First-principles data

amorphous In-Zn mixed oxide with a molar In-to-Zn ratio of 1:5, Zn atom (bonded to 4 O; 2.28 Å from the defect) at interstitial H (charge +1; as a hydroxyl; nearest metals Zn at 2.2 Å, Zn at 2.3 Å, Zn at 2.4 Å, Zn at 2.5 Å and Zn at 2.6 Å); DFT-r2SCAN (remark: not checked against measurements; a learned potential made the glass; without the cell's charged background, about 0.2 eV higher per unit of positive charge; with the core hole its sign may differ); initial-state contribution to the Zn 1s binding energy shift from the average over Zn atoms in the defect-free film 0.15 eV; Zn 1s binding energy shift in the initial-state approximation, relative to the same atom without the defect 0.18 eV
amorphous In-Ga-Zn oxide (In:Ga:Zn = 5:1:6), Zn atom (bonded to 4 O; 2.76 Å from the defect) at interstitial H (charge -1; as a hydroxyl; nearest metals Zn at 2.3 Å, Zn at 2.4 Å, Zn at 2.5 Å, In at 2.5 Å and Zn at 2.8 Å); DFT-r2SCAN (remark: not checked against measurements; a learned potential made the glass; it may ionize in a larger cell; metals trap two of the electrons, and in HSE06 such forms are almost never as stable as charge +1; without the cell's charged background, about 0.2 eV higher per unit of positive charge; with the core hole its sign may differ); initial-state contribution to the Zn 1s binding energy shift from the average over Zn atoms in the defect-free film -0.25 eV; Zn 1s binding energy shift in the initial-state approximation, relative to the same atom without the defect -0.02 eV
a-InGaZnO (In:Ga:Zn = 1:3:6), Zn atom (bonded to 4 O; 2.95 Å from the defect) at an O vacancy with one H 2.9 Å away (charge -1; as H on metal; the missing O was bonded to 1 Ga and 3 Zn; the metals nearest to the vacant site are Zn at 1.7 Å, Ga at 1.7 Å, Zn at 1.7 Å, Zn at 2.6 Å and Zn at 2.9 Å); DFT-r2SCAN (remark: not checked against measurements; a learned potential made the glass; metals trap two of the electrons, and in HSE06 such forms are almost never as stable as charge +1; without the cell's charged background, about 0.2 eV higher per unit of positive charge; with the core hole its sign may differ); initial-state contribution to the Zn 1s binding energy shift from the average over Zn atoms in the defect-free film -0.28 eV; Zn 1s binding energy shift in the initial-state approximation, relative to the same atom without the defect 0.02 eV
amorphous In-Zn oxide (In:Zn = 1:1), Zn atom (bonded to 4 O; 2.85 Å from the defect) at interstitial H (charge +1; as a hydroxyl; nearest metals Zn at 2.3 Å, Zn at 2.3 Å, Zn at 2.6 Å, Zn at 2.9 Å and In at 3.0 Å); DFT-r2SCAN (remark: not checked against measurements; a learned potential made the glass; without the cell's charged background, about 0.2 eV higher per unit of positive charge; with the core hole its sign may differ); initial-state contribution to the Zn 1s binding energy shift from the average over Zn atoms in the defect-free film 0.14 eV; Zn 1s binding energy shift in the initial-state approximation, relative to the same atom without the defect 0.07 eV
amorphous In-Ga-Zn oxide (In:Ga:Zn = 2:1:3), Zn atom (bonded to 4 O; 2.77 Å from the defect) at an O vacancy holding one H (charge +1; as H on metal; the missing O was bonded to 3 In and 1 Zn; nearest metals In at 2.0 Å, In at 2.1 Å, Zn at 2.5 Å, In at 2.6 Å and Zn at 3.2 Å); DFT-r2SCAN (remark: not checked against measurements; a learned potential made the glass; without the cell's charged background, about 0.2 eV higher per unit of positive charge; with the core hole its sign may differ); initial-state contribution to the Zn 1s binding energy shift from the average over Zn atoms in the defect-free film 0.29 eV; Zn 1s binding energy shift in the initial-state approximation, relative to the same atom without the defect 0.03 eV
amorphous Ga-Zn oxide (Ga:Zn = 1:1), Zn atom (bonded to 5 O; to 4 O without the defect; 2.66 Å from the defect) at interstitial H (charge -1; as a hydroxyl; nearest metals Zn at 2.5 Å, Ga at 2.6 Å, Ga at 2.6 Å, Zn at 2.7 Å and Zn at 2.9 Å); DFT-r2SCAN (remark: not checked against measurements; a learned potential made the glass; metals trap two of the electrons; without the cell's charged background, about 0.2 eV higher per unit of positive charge; with the core hole its sign may differ); initial-state contribution to the Zn 1s binding energy shift from the average over Zn atoms in the defect-free film -0.32 eV; Zn 1s binding energy shift in the initial-state approximation, relative to the same atom without the defect -0.19 eV
amorphous Ga-Zn mixed oxide with a molar Ga-to-Zn ratio of 2:1, Zn atom (bonded to 4 O; 3.50 Å from the defect) at an O vacancy holding one H (charge -1; as H on metal; the missing O was bonded to 2 Ga and 2 Zn; nearest metals Ga at 1.6 Å, Ga at 2.1 Å, Zn at 2.4 Å, Zn at 3.3 Å and Zn at 3.4 Å); DFT-r2SCAN (remark: not checked against measurements; a learned potential made the glass; metals trap two of the electrons; includes a lasting rearrangement of the glass; without the cell's charged background, about 0.2 eV higher per unit of positive charge; with the core hole its sign may differ); initial-state contribution to the Zn 1s binding energy shift from the average over Zn atoms in the defect-free film 0.06 eV; Zn 1s binding energy shift in the initial-state approximation, relative to the same atom without the defect -0.34 eV
amorphous In-Zn oxide (In:Zn = 2:1), Zn atom (bonded to 4 O; 3.83 Å from the defect) at interstitial H (charge -1; as H on metal; nearest metals In at 2.0 Å, In at 2.1 Å, In at 2.8 Å, In at 3.0 Å and Zn at 3.0 Å); DFT-r2SCAN (remark: not checked against measurements; a learned potential made the glass; usually not the lowest form at this charge; includes a lasting rearrangement of the glass; without the cell's charged background, about 0.2 eV higher per unit of positive charge; with the core hole its sign may differ); initial-state contribution to the Zn 1s binding energy shift from the average over Zn atoms in the defect-free film -0.04 eV; Zn 1s binding energy shift in the initial-state approximation, relative to the same atom without the defect -0.02 eV